With a constant relaxation time in r2SCAN with spin-orbit coupling, we obtain for CdGa6GeAs8 [F-43m] (temperature: 300, doping: 20) a Seebeck coefficient with 10²⁰ electrons per cm³ at 300 K from the bands alone of -46 μV/K and a Seebeck coefficient with 10²⁰ holes per cm³ at 300 K from the bands alone of 66 μV/K.